Computed values

[DFT (r2SCAN)] ZrO2 [Pca21], polar orthorhombic structure, axes b < c < a, in shear on (001) along [010], other stresses relaxed: deformation energy (1.4% strain in shear) = 0.6 meV atom⁻¹, deformation energy (3.5% strain in shear) = 3.7 meV atom⁻¹, deformation energy (5.2% strain in shear) = 8.4 meV atom⁻¹, deformation energy (6.1% strain in shear) = 11.3 meV atom⁻¹, deformation energy (7% strain in shear) = 14.7 meV atom⁻¹, deformation energy (8.8% strain in shear) = 22.6 meV atom⁻¹
[DFT (r2SCAN)] cubic Mo3Al [No. 223], Cr3Si-type structure, in shear on (001) along [110], other stresses relaxed: deformation energy (1.4% strain in shear) = 1.0 meV atom⁻¹, deformation energy (3.5% strain in shear) = 6.4 meV atom⁻¹, deformation energy (7% strain in shear) = 25.5 meV atom⁻¹, deformation energy (10.5% strain in shear) = 56.9 meV atom⁻¹, deformation energy (14% strain in shear) = 99.6 meV atom⁻¹, deformation energy (17.5% strain in shear) = 152.5 meV atom⁻¹
[DFT (r2SCAN)] aluminium nitride [No. 186], ordered alloy with C substituting for 1 of 8 Al atoms, wurtzite structure, neutral Al7CN8 cell of symmetry Cm, in shear on (10-10) along [-12-10], other stresses relaxed (remark: the cell distorts with no load, and only one orientation of that was followed): deformation energy (1.4% strain in shear) = 0.7 meV atom⁻¹, deformation energy (3.5% strain in shear) = 4.0 meV atom⁻¹, deformation energy (7% strain in shear) = 15.9 meV atom⁻¹, deformation energy (10.5% strain in shear) = 34.9 meV atom⁻¹, deformation energy (14% strain in shear) = 59.9 meV atom⁻¹, deformation energy (17.5% strain in shear) = 89.2 meV atom⁻¹